Simulation summary

DFT (LDA) predicts that Pb3Zn2Te5 (R-3m) (on the lattice of Pb3Cd2Te5) has an electronic density of states near the Fermi level (within about 0.2 eV) of 0.064 states/eV per atom.